Calculated properties

We ran a mean-field microkinetic model on RPBE//rev-vdW-DF2 (worse than guessing on published processes) on thermal ALD of Ru films on a Ru(101̄5) substrate by alternating pulses of Ru(η4-C4H6)(η6-C6H5Et) and HCOOH (doses: 10 Pa for 2 s then 100 Pa for 10 s, with 5 s purges, PhEt: ethylbenzene) (remark: this model missed its lab check; every site acts as a step edge in the model; the precursor already loosens a ligand as it lands; the model has no sink for the precursor's carbon, so any that stays limits growth; no growth of Ru; that may be false, as this functional puts deposition too far uphill) and found that its net Ru growth per cycle (200 °C) is 0.093 atoms/nm².